{"formula": "Sc4Au4Sn3Ge", "sg": "P-43m", "xc": "DFT-HSE06", "remark": "doubtful: it includes the strain energy of another functional's geometry", "energy of mixing from ScAuSn and ScAuGe in the F-43m structure [meV/atom]": 10.83}